## calcium tin oxide (CaSn2O5) (space group P-1), (1 1 0) slab, outermost layer O, subsurface 2 O
DFT (r2SCAN) results
computed E_g(surface): 1.80 eV

## C7H9Cl4Hg2NO (space group P-1), (0 1 0) slab, outermost layer H (out of CNH2), subsurface H, C (out of 3 C), a half-occupied layer of C, H, H, CH, a half-occupied layer of C, 2 C (out of 3 C), H, CNH (out of CNH2) and O
r²SCAN+rVV10 results
computed E_g(surface): 3.28 eV